First-principles data

According to rev-vdW-DF2 on r²SCAN+rVV10 geometries, the reaction Si-O + HCl → Si-Cl + H-O of one molecule with one Si-O bond in densified amorphous SiO2 (at one 1.64 Å bond picked for a low transition state, with the attacked Si bonded to 4 O, and the leaving O to 2 Si at an angle of 133° to the bond) (remark: barely checked against measurements; the glass is a bond-switching model; probably about 0.2 eV too low, to judge by coupled cluster on molecules; a higher saddle may lie on the way) has a TS energy (relative to the isolated molecule and bare glass) of 0.74 eV and an activation energy relative to the molecule's lowest-energy state next to the bond of 0.61 eV.